[PET-MAD-S 1.6 (machine-learned potential)] ordered Ga₀.₇₅Al₀.₂₅N (space group P3m1), ε_biax = +3% in the (0001) plane: strain energy per atom = 25.76 meV atom⁻¹, average in-plane stress (tensile positive) = 11.80 GPa
[SevenNet-l3i5 (machine-learned potential)] Pb₄SnSe₅ (space group I4/mmm), ε_biax = +2.4% in the (001) plane: strain energy per atom = 11.24 meV atom⁻¹, average in-plane stress (tensile positive) = 2.381 GPa